crystal	symmetry	case	theory	result
V2Fe3Si	P63/mmc	-	r2SCAN	colour parameter L* 80; CIE a* 0.00; colour coordinate b* -1; CIELAB chroma 1
YAg2BiS4	P2/m	-	r2SCAN	energy separation between the two highest valence bands 0.59 eV
alpha-terbium(III) sulfide	-	-	r2SCAN	electron band mass 0.46 mₑ
SrNi2F6	P-31m	-	r²SCAN+U	effective mass of conduction electrons within the a–b plane 11 mₑ; c-axis electron effective mass 8.2 mₑ
ScZrAu2Zn2	P-3m1	-	r2SCAN	interband part of Im ε(ω) at a photon energy of 3 eV 10; interband part of Im ε(ω) at a photon energy of 5 eV 11
Tl2AcSbS4	Imma	recoil-free γ-ray resonance absorption by antimony-121	r²SCAN+rVV10	Sb Mössbauer shift δ (w.r.t. InSb) -8.32 mm/s; quadrupolar coupling constant at the Sb nucleus 1.03 mm/s; EFG V_zz (Sb) -2.34 ×10²¹ V/m²; Sb quadrupolar asymmetry parameter η_Q 0.90
AuHfN	I4/mmm	-	r2SCAN	enthalpy of formation -1.23 eV/atom
germanium antimonide	C2/m	-	r²SCAN+rVV10	bulk modulus 32 GPa
ordered YNbGe0.5Si0.5	P4mm	-	r2SCAN	400–700 nm absorption cross section per volume of a sphere in water in the small-particle limit 12 μm²/μm³; 700–1350 nm absorption cross section per volume of a sphere in water in the small-particle limit 4.9 μm²/μm³
Ca2CuGe	P21/m	-	r2SCAN	enthalpy of formation -0.45 eV/atom
La12MgNi5	Immm	-	r2SCAN	EFG V_zz (Mg) -0.55 ×10²¹ V/m²; Mg quadrupolar asymmetry parameter η_Q 0.04; magnitude of e²qQ/h at the Mg site 2.65 MHz; highest Mg NQR frequency 0.796 MHz
BaPb5S6	C2/m	-	r²SCAN+rVV10 shifted to the HSE06 gap	calculated absorption onset relative to the band gap 0.25 eV; photon energy hν at the 10 per micron onset of direct absorption 2.30 eV; direct optical absorption coefficient α at λ = 589 nm 4.9 per μm; maximum theoretical PV efficiency for a 0.5-micrometer-thick absorber (direct absorption only) 24.4 %
Ti4Mo2Al3	C2/m	-	r2SCAN	EFG V_zz (Mo) 9.29 ×10²¹ V/m²; Mo quadrupolar asymmetry parameter η_Q 0.42; magnitude of e²qQ/h at the Mo site 4.94 MHz; highest Mo NQR frequency 1.44 MHz
ScMgPd14	P4/mmm	-	r2SCAN	minimum Mg–Pd interatomic distance 2.77 angstrom; shortest Pd–Pd distance 2.77 angstrom; minimum Sc–Pd interatomic distance 2.77 angstrom
FrAcO2	P63/mmc	-	r2SCAN	volume 23.5 Å³/atom
Zr3Ir2PdZnAl2	Amm2	-	r2SCAN	ρλ along the worst axis 42.6 ×10⁻¹⁶ Ω m²